{"compound": "φ-AgIn2", "space_group": "#140", "method": "r2SCAN + Boltzmann transport with electron-phonon scattering", "remark": "this method missed its lab check", "ρa(295 K), phonon-limited [micro-ohm cm]": 12.5, "phonon-limited electrical resistivity along c at 295 K [micro-ohm cm]": 13.8, "295 K lattice-scattering resistivity ρph (harmonic mean over the three principal axes) [micro-ohm cm]": 12.9, "λ_mfp at 295 K, from ρλ/ρe-ph [nm]": 7.44}
{"compound": "interstitial hydrogen in amorphous indium gallium oxide (In:Ga = 2:1)", "system": "Ga–H configuration (1.57 Å), 2.52 Å between H and the closest O, charge state q = -1", "method": "r²SCAN", "remark": "a learned potential made the glass; this method's wavenumbers just missed their lab check", "highest hydrogen mode frequency, harmonic [cm-1]": 1816, "Bader charge on H [e]": -0.44}
{"compound": "α-cristobalite SiO2(101) terminated by 4.9 non-geminal single silanol groups per nm²", "system": "reaction O-AlMe2* + H2O → O-AlMe(OH)* + CH4 (co-reactant's ligand exchange; following O-H* + AlMe3 → O-AlMe2* + CH4; the grafted Al is bonded to one O and one OH of the surface), 1.63 nm² surface cell", "method": "rev-vdW-DF2//r2SCAN+rVV10", "remark": "r2SCAN+rVV10 missed its lab check on barriers", "activation energy from the adsorbed state [eV]": 0.71, "energy of the transition state above the separated reactants [eV]": -0.18, "Eb,rev referenced to the adsorbed products [eV]": 1.00}
{"compound": "WF6* + SiI3* → WF5* + SiFI3* step on the (112) surface of tetragonal WSi2 with Si termination", "method": "rev-vdW-DF2", "remark": "this method missed its lab check; DFT didn't follow the whole path; further bonds break past the saddle", "reaction barrier referenced to the separately adsorbed reactants [eV]": 0.87}
{"compound": "InGaZnO4 in the amorphous phase", "system": "Zn atom (neighbours O at 1.92, 2.00 and 2.01 Å; H at 1.75 Å; nearest metal In at 2.96 Å; 1.75 Å from the defect) at interstitial H (charge -1; as H on metal; nearest metals Zn at 1.7 Å, In at 2.1 Å, Zn at 2.9 Å, Ga at 3.0 Å and In at 3.2 Å)", "method": "HSE06 on r2SCAN geometries", "remark": "such values missed their lab check; a learned potential made the glass; usually not the lowest form at this charge; includes a lasting rearrangement of the glass; the sign means little, as η is near 1", "nuclear quadrupole coupling constant C_Q of ⁶⁷Zn [MHz]": -28.0, "EFG tensor asymmetry": 0.98}
{"compound": "bare Cu(111)", "system": "pyrrole adsorbed, 0.88 nm² cell", "method": "transition-state theory on optB88-vdW//r2SCAN+rVV10", "remark": "not checked against measurements", "activation energy of non-dissociative desorption at 250 °C (Arrhenius) [eV]": 0.60, "decadic logarithm of the molecular desorption rate constant in s⁻¹ at 150 °C": 8.7, "decadic logarithm of the molecular desorption rate constant in s⁻¹ at 250 °C": 10.1, "decadic logarithm of the molecular desorption rate constant in s⁻¹ at 350 °C": 11.1, "decadic logarithm of the molecular desorption rate constant in s⁻¹ at 450 °C": 11.7}
{"compound": "one Mo atom on free-standing monolayer 1H-WS2 with a vacancy of one W and all its six S neighbours", "method": "rev-vdW-DF2 on r2SCAN+rVV10 geometries", "remark": "the same calculation in r2SCAN+rVV10 missed its lab check; the empty opening is metastable", "depth of the deepest binding site below the free-atom energy (positive if bound) [eV]": 7.64, "ETS (through-sheet penetration, free atom = 0) [eV]": -7.23, "ΔE_min (ref. adatom on pristine sheet) [eV]": -6.66, "transition-state energy of through-layer migration, adatom on the pristine layer as reference [eV]": -6.25}
{"compound": "clean InP(001)-2×4 with mixed dimers", "system": "reaction P2(g) → P2* (adsorption of a growth species), 2.77 nm² cell", "method": "r2SCAN+rVV10", "remark": "not checked against measurements; a bond of the slab itself opens", "ΔE_ads (negative when energetically favorable) [eV]": -2.52}
{"compound": "N⁺ + CF⁻ ion-pair channel of gas-phase FCN under electron impact", "system": "parent molecule: cyanogen fluoride", "method": "ωB97M-V//ωB97X-D3(BJ)", "remark": "not checked against measurements", "reaction threshold energy from thermochemistry at 0 K [eV]": 21.31}
{"compound": "single titanium atom on free-standing monolayer 1H-MoS2 with O in place of both S atoms of one column", "system": "adsorption site, 81-atom periodic sheet", "method": "HSE06+rVV10 on r2SCAN+rVV10 geometries", "HOMO level, with the atom-side vacuum level as zero [eV]": -4.84, "LUMO level, with the atom-side vacuum level as zero [eV]": -4.01}
{"compound": "Si2N2O", "space_group": "Cmc21", "system": "Al on Si's site next to a vacancy of N, charge +1, spin 1/2, about C1 symmetry, nucleus: N with 3 Si at 1.69 to 1.75 Å, 3.23 Å from the atom with the most spin", "method": "r2SCAN on HSE06 geometries", "remark": "this charge is never the stable one; not fully relaxed; in a test radical the isotropic part was over 25% off the all-electron value", "isotropic part of the nitrogen-14 hyperfine tensor [MHz]": 12.8, "¹⁴N dipolar HFCC A_dip (A∥ = A_iso + 2A_dip) [MHz]": 4.99}
{"compound": "tetragonal lead titanate", "system": "Cu_i center", "method": "r²SCAN", "r_min(Cu–O), charge state q = +3 [Å]": 1.83, "r_min(Cu–O), charge state q = +2 [Å]": 1.91, "r_min(Cu–O), charge state q = +1 [Å]": 2.04}
{"compound": "La2Si2O7 glass", "system": "reaction La-O + H2O → La-OH + H-O of one molecule with one La-O bond, at one 2.43 Å bond picked as typical, with the attacked La bonded to 8 O, and the leaving O to 1 Si and 2 La at angles of 108° and 157° to the bond, with the molecule beside it, before it reacts", "method": "r2SCAN+rVV10", "remark": "a learned potential made the glass; other bonds change too", "internuclear distance r between the attacked lanthanum and the leaving oxygen [Å]": 2.55, "r(La_attacked–O_molecule) [Å]": 2.78, "interatomic distance between the reacting molecule's O and the migrating H [Å]": 1.01, "distance between the leaving O and the transferred H [Å]": 3.00}
{"compound": "β-silicon nitride", "space_group": "#176", "system": "Ge_Si center, charge -1, spin 1/2, about Cs symmetry, nucleus: Si with 4 N at 1.70 to 1.75 Å, 3.15 Å from the atom with the most spin", "method": "DD-PBE0 on HSE06 geometries", "remark": "this charge is never the stable one; the isotropic part lacks core polarization", "A_iso(²⁹Si) [MHz]": -20.5, "²⁹Si dipolar hyperfine coupling T (A∥ = a_iso + 2T) [MHz]": -1.12}
{"compound": "bare (110) face of tungsten", "system": "bis(ethylbenzene)molybdenum adsorbed on a full inhibitor layer of ethanol (bound by EtOH → C2H5O* + ½ H2; 6.7 per nm²), 1.48 nm² supercell", "method": "transition-state theory on optB88-vdW//r2SCAN+rVV10", "remark": "not checked against measurements; with estimated vibrations", "activation energy of non-dissociative desorption at 250 °C (Arrhenius) [eV]": 0.83, "decadic logarithm of the molecular desorption rate constant in s⁻¹ at 150 °C": 8.5, "decadic logarithm of the molecular desorption rate constant in s⁻¹ at 250 °C": 10.4, "decadic logarithm of the molecular desorption rate constant in s⁻¹ at 350 °C": 11.7}
{"compound": "gas-phase reaction Zr(OMe)3(OiPr) → Zr(OH)(OMe)3 + propene", "method": "transition-state theory on r2SCAN-D4//PBE0-D3(BJ)", "remark": "not checked against measurements", "decadic logarithm of k∞ in s⁻¹ at a temperature of 200 °C": -13.7, "decadic logarithm of k∞ in s⁻¹ at a temperature of 300 °C": -8.9, "decadic logarithm of k∞ in s⁻¹ at a temperature of 400 °C": -5.5}
{"compound": "Ru monomer on Ta(100)", "method": "r2SCAN+rVV10", "shortest distance to an Ta atom at the transition state of the lowest-barrier hop [Å]": 2.33, "adatom height at the transition state of the easiest hop, relative to the clean surface's outermost atom [Å]": 0.93, "Bader partial charge at the lowest-barrier hop's transition state [e]": -1.16, "magnitude of the Hirshfeld atomic spin population N↑ − N↓ of the adatom at the easiest hop's saddle point [μB]": 0.34}
{"compound": "adsorbate-free Ru (0001) facet", "system": "O atom (in C3NiO3; bonded to C; O-C 1.17 Å; one of 2 alike) of the adsorbed product of the step Ni(CO)4 → Ni(CO)3* + CO*, 0.99 nm⁻² coverage", "method": "r2SCAN on r2SCAN+rVV10 geometries", "remark": "the product may have lower forms", "net Bader charge of the oxygen atom in the ground state [e]": -1.12, "Bader charge of O with the core hole (hole charge included) [e]": -0.73, "adsorbate Bader electron gain in the core-hole state (overstates charge transfer)": 0.96}
{"compound": "gas-phase dissociative electron attachment e⁻ + TaCl5(PMe3) → TaCl5⁻ + PMe3", "method": "r2SCAN-D4//ωB97X-D3(BJ)", "remark": "not checked against measurements", "reaction threshold energy from thermochemistry at 0 K [eV]": -0.98}
{"compound": "gas-phase reaction W(PF3)4 → W(PF3)3 + PF3", "method": "PBE0-D3(BJ)", "d(W-P) to the leaving ligand in the reactant [Å]": 2.339, "total WMBO to the leaving ligand": 0.78, "relaxed bond stiffness (inverse compliance) of the bond being cleaved [N/m]": 183, "Σq_Bader over the atoms of the leaving ligand, reactant state [e]": -0.15, "electronic dissociation energy to unrelaxed fragments [kJ/mol]": 211}
{"compound": "two-atom system of uncharged Si and Pd in free space", "system": "lowest state identified, atoms colliding head-on, vs. initial relative kinetic energy", "method": "scalar-relativistic MP2", "remark": "not checked against measurements", "r_min at 1 eV [Å]": 1.602, "r_min at 3 eV [Å]": 1.543, "r_min at 10 eV [Å]": 1.412, "r_min at 30 eV [Å]": 1.230, "r_min at 100 eV [Å]": 0.996, "r_min at 1000 eV [Å]": 0.531}
{"compound": "monoclinic zirconia", "system": "Te_O center, 4-coordinate O site, mean O–Zr bond length 2.21 Å, spin-only moments 1 μB (charge +5) and 0 μB (charge +4), charge +5 in a higher-lying local minimum", "method": "HISS", "remark": "it has rearranged away from the named sites; one charge is never the lowest (negative U); an unsure charge correction; such values missed their lab check", "Franck–Condon relaxation energy in charge state +5 after a vertical transition from charge state +4 [eV]": 0.98, "Huang–Rhys factor for lattice relaxation after the charge-state change +4 → +5, evaluated in charge state +5": 30, "1D effective phonon energy ħΩ, charge +5, +5/+4 CCD [meV]": 26, "Franck–Condon relaxation energy in charge state +4 after a vertical transition from charge state +5 [eV]": 1.21, "Huang–Rhys factor for lattice relaxation after the charge-state change +5 → +4, evaluated in charge state +4": 38, "1D effective phonon energy ħΩ, charge +4, +5/+4 CCD [meV]": 27}
{"compound": "MIM capacitor stack with an amorphous Ta2O5 dielectric, TiN(001) electrodes and 5.2 added O atoms per nm²", "system": "interface number 1", "method": "HSE", "remark": "one small model of the interface; this method failed its lab check", "electron Schottky barrier height at the metal/oxide interface [eV]": 1.35}
{"compound": "monoclinic hafnium oxide", "system": "Li_i-C_O associate, lowest formation energy configuration for each q", "method": "r²SCAN", "remark": "not checked against measurements", "lowest diagonal component of the elastic dipole tensor in its principal axes, for charge state -1 and a Fermi level at the valence band edge (positive if it swells the crystal) [eV]": 5.9, "elastic dipole P_mid (intermediate eigenvalue, positive for outward expansion of the crystal), charge -1, EF = VBM [eV]": 6.8, "maximum principal elastic dipole, charge -1, EF − E_VBM = 0 (positive for expansion) [eV]": 19.6}